compound; symmetry; case; theory; remark; isotropic ²⁹Si hyperfine parameter A_iso [MHz]; anisotropic HF interaction constant b for ²⁹Si (defined by A∥ = a + 2b) [MHz]
diamond cubic Si; Fd-3m; vacancy of Si next to a vacancy of Si, charge +1, spin 1/2, about C2h symmetry, nucleus: Si with 4 Si at 2.36 Å, 5.88 Å from the atom with the most spin, mean of 2 alike; r²SCAN on HSE06 geometries; "the ground state is unsure; not the lowest state that a search found; the isotropic part lacks core polarization"; -10.5; -1.04